First-principles data

Compound	Symmetry	Case	Method	Remark	V/N [Å^3/atom]
AsFCl2	Cm, #8	P = 2 GPa	PET-MAD-S 1.6+D3(BJ) (machine-learned potential)	doubtful: it relaxed to a cell whose proportions differ from the given one's by over 8%	22.5